{"compound": "TiWRuAl2", "space_group": "#107", "system": "+1% axial strain in the [100] direction", "method": "MACE-MPA-0 (machine-learned potential)", "volume [Å^3/atom]": 15.0}
{"compound": "LaSc2N3", "space_group": "#164", "method": "r²SCAN", "lowest zone-center optical phonon frequency (negative if imaginary) [1/cm]": 80.24}
{"compound": "TaWMoP3", "space_group": "#8", "method": "GGA-PBEsol", "calculated bandgap [eV]": 0.00}
{"compound": "BeCd3S2Se2", "space_group": "#156", "system": "biaxial ε∥ = +0.5%, (11-20) plane", "method": "GGA-PBEsol", "direction-averaged hole mass mh (harmonic mean) [m_0]": 0.344, "E_strain [meV/atom]": 0.269, "average in-plane stress (σxx + σyy)/2 (tensile > 0) [GPa]": 0.472}